{"compound": "CsLuMnS3", "space_group": "Cmcm", "method": "r2SCAN+rVV10", "electron effective mass m* [m_e]": 2.40}